Computed values

PBEsol predicts that I$_{\mathrm{Te}}$ (next to 2 Mg and 2 Zn) in monoclinic Zn$_3$MgSTe$_3$ (space group Pm, monoclinic) (1-in-12 replacement) has a computed widest gap in the density of states around E$_F$ of 0.513 eV and a computed occupied-unoccupied gap of 0.000 eV. PBEsol+D3(BJ) predicts that hexagonal SnPdU (10$\bar{1}$0) (space group P6$_3$/mmc, hexagonal) (thickness t = 17.0 Å) (remark: doubtful: it includes the strain energy of another functional's geometry) has a surface energy γ of 2.16 J/m^2.